r2SCAN on HSE06 geometries run on wurtzite GaN (P6₃mc), vacancy–sulfur defect pair (VGa–SN), charge +1, spin 3/2, about C3v symmetry, nucleus: Ga with 4 N at 1.94 to 1.95 Å, 3.49 Å from the atom with the most spin, mean of 3 alike (remark: the ground state is unsure) finished: nuclear quadrupole coupling constant (NQCC) of gallium-69 = 2.24 MHz, local spin population from Voronoi analysis = -0.001 electrons